Calculated properties

r2SCAN+rVV10 run on rhombohedral MoS₂(0001)/trigonal SnS₂(0001) finished: ideal work of separation = 0.27 J/m², closest atomic contact across the interface = 3.42 angstrom, interfacial dipole energy = 0.05 eV
r2SCAN+rVV10 run on Fm-3m LaMg3(111) on Pm-3m NiAl(111) finished: ideal work of separation = 3.08 J/m², closest atomic contact across the interface = 2.50 angstrom, contact potential difference (CPD) = -1.02 eV
r2SCAN+rVV10 run on P21/c MoO2(010) on Fm-3m ThN(111) finished: ideal work of separation = 3.45 J/m², closest atomic contact across the interface = 2.14 angstrom, contact potential difference (CPD) = 2.40 eV
r2SCAN+rVV10 run on C15 NdMg₂(110)/cubic BeS(110) (remark: this method failed a lab check: work of separation) finished: ideal work of separation = 1.07 J/m²
r2SCAN+rVV10 run on monoclinic Ca₃V₂O₈(100)/trigonal SrSb₂O₆(101̄1) finished: ideal work of separation = 1.32 J/m², closest atomic contact across the interface = 1.96 angstrom, interfacial dipole energy = -0.30 eV
r2SCAN+rVV10 run on Pm-3m NiAl(110) on P-4m2 Si3Ge(112) [diamond structure (110)] (remark: this method failed a lab check: work of separation) finished: ideal work of separation = 2.53 J/m²
r2SCAN+rVV10 run on Au(001) on W2C(111) (ζ-Fe2N structure) finished: ideal work of separation = 2.95 J/m², adhesion work (no more than twice the surface energy of the metal) = 2.79 J/m², contact angle = 0 °, interfacial separation = 1.65 angstrom
r2SCAN+rVV10 run on K(110)/N-terminated TaN(0001) (tungsten carbide structure) finished: ideal work of separation = 1.89 J/m², adhesion work (no more than twice the surface energy of the metal) = 0.26 J/m², contact angle = 0 °, interfacial separation = 2.04 angstrom